Computed values

## N-decorated O vacancy near the interface of amorphous SiO2 on amorphous InGaZnO4 (interface model 2), 6.6 Å into the a-InGaZnO4 from interface 1
r2SCAN meta-GGA results
remark: one site in one model; not checked against measurements
energy gain on capture of a free N atom (positive if bound) without change of the charge state 0: 5.33 eV
binding energy Eb referenced to an isolated N atom, positive for a bound state, for the Fermi level at the conduction band minimum of amorphous InGaZnO4: 6.36 eV